First-principles data

r2SCAN+U+rVV10 predicts that Fr2KCrCl6 (Fm-3m) has an electron DOS mass m_de of 2.9 m₀, an effective density of states for electrons at T = 300 K of 1.3e+20 per cm³, an energy of the next same-spin conduction band above the lowest conduction band of 0.04 eV, an effective mass of holes of 11 m₀, a hole DOS effective mass of 12 m₀ and a 300 K effective density of valence-band states N_V of 1.1e+21 per cm³.